First-principles data

The Bi_Si–Se_Si complex in diamond cubic silicon [Fd-3m] (charge 0, spin 1/2, about C3v symmetry) was studied in DD-PBE0 on HSE06 geometries (remark: probably depends on the cell's size), where its net spin on all the Bi atoms equals 0.01 electrons, its net spin on all the Se atoms equals 0.03 electrons and its net spin on all the Si atoms equals 0.96 electrons.